Calculated properties

Task: estimate the HSE06 hybrid DFT result for V2Ru3 (I4/mmm).
Answer: N(E) within ~0.2 eV of EF 0.521 states/eV per atom

Q: What does TM give for intermetallic MgYInCu (F-43m, cubic)?
A: The N(E) within ~0.2 eV of EF is 0.343 states/eV per atom and the ⟨vF⟩ is 7.578 10⁵ m/s.

Task: estimate the HSE06 hybrid DFT result for ordered TiTa0.5Nb0.5C2 (Pmmm, orthorhombic).
Answer: N(E) within ~0.2 eV of EF 0.213 states/eV per atom

Q: What does DFT (PBEsol) give for intermetallic HfNi2Cu (I4/mmm, tetragonal)?
A: The N(E) within ~0.2 eV of EF is 0.387 states/eV per atom, the ⟨vF⟩ is 4.721 10⁵ m/s, the VRH shear modulus G is 76.36 GPa, the polycrystalline Young's modulus (Hill) is 201.4 GPa, the elastic constant C11 is 249.9 GPa and the elastic constant C12 is 158.0 GPa.

Q: What does HISS give for Y2In2S (R-3m)?
A: The N(E) within ~0.2 eV of EF is 0.474 states/eV per atom.

Q: What does r2SCAN meta-GGA give for strontium cadmium silicide (SrCd2Si2) (I4/mmm, tetragonal)?
A: The N(E) within ~0.2 eV of EF is 0.201 states/eV per atom, the direction-averaged Drude plasma frequency is 3.646 eV, the ab-plane unscreened plasma frequency is 3.904 eV, the Drude ħω_p (c-axis component) is 3.066 eV, the product of resistivity and electron mean free path, averaged over directions is 31.48 10⁻¹⁶ Ω m² and the in-plane ρ0 × λ (⊥ c) is 28.37 10⁻¹⁶ Ω m².

Task: estimate the MGGAC result for β1-Cu3Al (Fm-3m).
Answer: N(E) within ~0.2 eV of EF 0.256 states/eV per atom and ⟨vF⟩ 12.23 10⁵ m/s

Q: What does r2SCAN meta-GGA give for Ti3Os (Immm)?
A: The N(E) within ~0.2 eV of EF is 1.003 states/eV per atom and the ⟨vF⟩ is 2.736 10⁵ m/s.

Q: What does r2SCAN+SOC give for intermetallic Ta3Pd2 (I4/mmm, tetragonal) ((001) plane strained biaxially by +2%)?
A: The N(E) within ~0.2 eV of EF is 0.712 states/eV per atom and the average in-plane stress (σxx + σyy)/2 (tensile > 0) is 5.433 GPa.

Q: What does revTPSS give for barium bismuth oxide (Ba3BiO) (Pm-3m, cubic)?
A: The N(E) within ~0.2 eV of EF is 0.535 states/eV per atom.

Task: estimate the rev-vdW-DF2 result for intermetallic Nb2W (I4/mmm, tetragonal).
Answer: N(E) within ~0.2 eV of EF 0.954 states/eV per atom and ⟨vF⟩ 5.385 10⁵ m/s

Task: estimate the BEEF-vdW result for Ni6GeSi2 (P-6).
Answer: N(E) within ~0.2 eV of EF 0.352 states/eV per atom

Task: estimate the rVV10 result for TaPtSe3Te (Cm) (-1.2% biaxial strain in the (100) plane) (remark: doubtful: the average over energy may be far from the value at the Fermi level itself, and can even change the other way).
Answer: N(E) within ~0.2 eV of EF 0.588 states/eV per atom

Q: What does N12 give for FeNi2Te4 (C2/m) (at 10 GPa) (remark: doubtful: the average over energy may be far from the value at the Fermi level itself, and can even change the other way)?
A: The N(E) within ~0.2 eV of EF is 0.709 states/eV per atom.

Q: What does DFT (PBEsol) give for zirconium tungsten nitride (ZrW2N3) (Cm, monoclinic)?
A: The N(E) within ~0.2 eV of EF is 0.318 states/eV per atom, the VRH shear modulus G is 196.7 GPa, the polycrystalline Young's modulus (Hill) is 494.9 GPa, the direction-averaged Drude plasma frequency is 3.938 eV, the product of resistivity and electron mean free path, averaged over directions is 15.07 10⁻¹⁶ Ω m² and the Poisson's ratio (Hill) is 0.258.

Q: What does HSE06 hybrid DFT give for intermetallic Ta2W2Al (I4/mmm, tetragonal) (constrained to the Ta2W2Cu lattice)?
A: The N(E) within ~0.2 eV of EF is 0.662 states/eV per atom.

Q: What does HSE06 hybrid DFT give for calcium aluminum fluoride (CaAlF6) (Fm-3m, cubic) (ε_[111] = +1.5%, uniaxial)?
A: The N(E) within ~0.2 eV of EF is 1.219 states/eV per atom, the strain energy per atom is 0.277 meV atom⁻¹ and the tension-positive uniaxial stress is 0.339 GPa.

Q: What does DFT-LDA give for LuNi (Pm-3m)?
A: The N(E) within ~0.2 eV of EF is 0.603 states/eV per atom and the ⟨vF⟩ is 6.699 10⁵ m/s.

Q: What does r2SCAN+SOC give for NiAs-type RhBi (P6_3/mmc, hexagonal)?
A: The N(E) within ~0.2 eV of EF is 0.607 states/eV per atom and the ⟨vF⟩ is 6.075 10⁵ m/s.

Task: estimate the WC result for Pd2AuCu3 (P4/mmm).
Answer: N(E) within ~0.2 eV of EF 0.273 states/eV per atom

Task: estimate the PBEsol+D3(BJ) result for AuAg (I41/amd).
Answer: N(E) within ~0.2 eV of EF 0.271 states/eV per atom and ⟨vF⟩ 11.99 10⁵ m/s

Q: What does DFT (PBEsol) give for intermetallic NbNi3 (Pm-3n, cubic)?
A: The N(E) within ~0.2 eV of EF is 0.924 states/eV per atom.

Task: estimate the DFT (PBEsol) result for ordered CaZn0.5Cd1.5GaAl (C2, monoclinic).
Answer: N(E) within ~0.2 eV of EF 0.330 states/eV per atom

Task: estimate the AM05 result for B2 PdAl (Pm-3m) (+3.38% shear strain between [110] and [001]).
Answer: N(E) within ~0.2 eV of EF 0.315 states/eV per atom, ⟨vF⟩ 10.34 10⁵ m/s, strain energy per atom 4.858 meV atom⁻¹ and shear stress 3.359 GPa